Calculated properties

Crystal, Symmetry, Theory, Mean Bader basin volume (Sc) [Å³], Mean Bader basin volume (Mg) [Å³]
Sc5Mg2, No. 139, r²SCAN, 22.2, 25.7